aqueous Si(OH)3-OSiF3, before any attack on the bond shown by the dash / B3LYP-D4/C-PCM / Si–O distance to the leaving group: 1.644 angstrom
Si dangling bond with two Si and one O back bonds near the Si(001)/Al2O3 interface, 0.6 Å into the Si from interface 2, the lower (001) face of Si against Al2O3, total charge 0, reaction: Si• + H2O → Si-OH + H / r2SCAN meta-GGA (remark: one path at one site in one model; a route with other bond changes is lower; the released atom ends up bonded, not free; only H's modes are counted; not checked against measurements) / change in forward barrier height due to zero-point energy, for hydrogen: -0.215 eV / ZPE(TS) − ZPE(initial state), D isotope: -0.152 eV / zero-point vibrational energy correction to the reverse activation barrier, ordinary hydrogen (¹H): -0.118 eV / zero-point correction to the reverse barrier with deuterium: -0.083 eV / zero-point vibrational energy (ZPVE) correction to the energy of reaction, with H: -0.098 eV / zero-point energy contribution to ΔE of reaction, with deuterium: -0.069 eV
amorphous oxide of In and Zn in the atomic ratio 1:3, O atom (bonded to 1 In and 3 Zn at 1.93 to 2.20 Å), defect-free, melt-quenched sample 4 / LAK on r²SCAN geometries (remark: such values missed their lab check; a learned potential made the glass) / ¹⁷O quadrupolar coupling constant C_Q: 2.11 MHz
NH3(a) → NH2(a) + H(a) on the Ru(10-15) facet / harmonic transition-state theory on rev-vdW-DF2 (remark: this method missed its lab check on barriers) / lg(k_fwd/s⁻¹) at 200 °C: 4.9 / lg(k_fwd/s⁻¹) at 300 °C: 6.2 / lg(k_fwd/s⁻¹) at 400 °C: 7.1 / log10(k_rev/s⁻¹) at 300 °C, per site at unit coverages: 0.7 / log10 of the reactive sticking probability at 300 °C: 0.0
an O vacancy near the interface of amorphous Al2O3 on amorphous InGaZn4O7, 6.4 Å into the amorphous InGaZn4O7 from interface 1, at a site bonded to 1 Ga + 1 In + 2 Zn, Fermi level at the VBM of amorphous InGaZn4O7, against O2 molecules / r2SCAN meta-GGA (remark: one site in one model; not converged with the cell's size; a lower structure may be missing; not checked against measurements) / E^f (q = +2): 0.90 eV
the gas-phase reaction Pb(NEt2)2 → Pb(NEt2) + NEt2 / CCSD(T)//PBE0-D3(BJ) (remark: not checked against measurements) / ΔH_diss(298 K) of the bond: 189.8 kJ mol⁻¹
O vacancy with added 2 H near the interface of orthorhombic Hf0.5Zr0.5O2(100) on amorphous SiO2, orthorhombic Hf0.5Zr0.5O2 side, distance to interface 1 = 0.7 Å / HSE06 hybrid DFT (remark: one site in one model; not checked against measurements) / E_b relative to 2 free H atoms (positive if bound), at fixed charge q = +2: 5.17 eV / E_b relative to 2 free H atoms (positive if bound), at fixed charge q = +1: 4.58 eV / E_b relative to 2 free H atoms (positive if bound), at fixed charge q = 0: 5.84 eV / binding energy (positive if bound) relative to 2 free H atoms (Fermi level at mid-gap of orthorhombic Hf0.5Zr0.5O2): 5.17 eV / binding energy (positive if bound) relative to 2 free H atoms (Fermi level at the CBM of orthorhombic Hf0.5Zr0.5O2): 5.84 eV
pristine copper (111) substrate, F atom (bonded to C; one of 4 alike) of intact adsorbed C2F4, at a coverage of 1.14/nm² / RPBE ΔSCF on r²SCAN+rVV10 geometries (remark: not checked against measurements) / ΔBE(F 1s) vs. F bonded to C in C2F4(g) (adsorbate-free surface work function Φ added): -4.48 eV
monoclinic O2Zr, V_O-H_i, charge -1, on the O site with 4 Zr at 2.15 to 2.27 Å, atom: Zr with 1 H at 1.99 Å and 6 O at 2.09 to 2.29 Å, 2.0 Å from the defect / r²SCAN ΔSCF (remark: such values missed their lab check, which had only other elements) / Zr 3d core-level shift (CLS) referenced to the ideal bulk crystal: -1.54 eV / initial-state Zr 3d binding-energy shift with respect to the pristine crystal: -0.77 eV / screening contribution to the Zr 3d binding-energy shift with respect to the pristine crystal: -0.77 eV
interstitial C near the interface of SiO2 on 4H-SiC(11-20), 0.9 Å into the amorphous SiO2 from interface 1, bonded to 1 C + 2 Si at charge +2, bonded to 1 C + 2 Si at charge -2, Fermi level at the VBM of 4H-SiC, against graphite / HSE06 hybrid DFT (remark: one site in one model; includes a wider rearrangement of the stack; the defect moves or rebonds away from this site; not converged with the cell's size; not checked against measurements) / E^f (q = -2): 9.51 eV
isolated neutral Ne–Re atom pair, putative electronic ground state / scalar-relativistic r²SCAN / energy of the HOMO with the atoms 2 Å apart: -4.45 eV / energy of the HOMO with the atoms 2.2 Å apart: -4.48 eV / energy of the HOMO with the atoms 2.4 Å apart: -4.56 eV / energy of the HOMO with the atoms 2.6 Å apart: -4.64 eV / energy of the HOMO with the atoms 2.8 Å apart: -4.72 eV / energy of the HOMO with the atoms 3 Å apart: -4.78 eV
clean Si(100)-p(2×2) with buckled dimers, one impact of a neutral 25 eV Ar atom, 0° off normal, aimed 0.1 Å from the uppermost Si, initial line of flight 0.10 Å from top Si and 1.82 Å from Si at depth 1.4 Å, T_sub = 0 K, depth w.r.t. the uppermost host atom (+ below, − above) / r²SCAN molecular dynamics (remark: one trajectory, not a mean) / distance of the incident particle from the nearest target atom 1.2 fs into the simulation: 3.78 angstrom / distance of the incident particle from the nearest target atom 7.1 fs into the simulation: 3.13 angstrom / distance of the incident particle from the nearest target atom 13.1 fs into the simulation: 2.49 angstrom / distance of the incident particle from the nearest target atom 19.2 fs into the simulation: 1.89 angstrom / distance of the incident particle from the nearest target atom 26.4 fs into the simulation: 1.53 angstrom / distance of the incident particle from the nearest target atom 28 fs into the simulation: 1.57 angstrom
adsorbed Si2 on the Ru/Si-terminated (110) surface of CsCl-type RuSi / rev-vdW-DF2 / q_ads (Bader): 0.56 e / ΔWF on adsorption, 0.97 nm² per adsorbate: -0.16 eV / highest harmonic wavenumber of the adsorbate: 314 cm⁻¹
entrance-channel complex of the gas-phase BCl3 + HCOOH → BCl2OCHO + HCl protolysis, in the singlet electronic state / PBE0-D3(BJ)//ωB97X-D3(BJ) (remark: not checked against measurements) / relative enthalpy at 298 K (vs. separated reactants): -43.2 kJ mol⁻¹
methylated a-SiO2 (SiOCH model) with 2.8 Si-CH3 and 1.4 OH per nm², reaction O-H* + CoCp2 → O-Co(C5H5)* + CpH (CoCp2 = bis(cyclopentadienyl)cobalt) at a full inhibitor layer of acetic acid (bound by AcOH + OH* → C2H3O2* + H2O; 0.7 per nm²), 1.45 nm² supercell / HSE06-D3(BJ)//r²SCAN+rVV10 (remark: not checked against measurements; its electronic state is in doubt; one patch of a glass that a learned potential made; the slab may have a lower form) / reaction energy from the separated reactants to the separated products: 1.30 eV
trivalent silicon center (nearest neighbors: two Si, one O) near the interface in HfO2/Si(001) with an interfacial layer of nitrided SiO2, at a depth of 0.4 Å in Si, measured from interface 1 between its upper (001) face and SiO2 / r2SCAN meta-GGA (remark: one site in one model; the same calculation in HSE06 failed its lab check) / E_t − E_v (+1/0), Si: 0.01 eV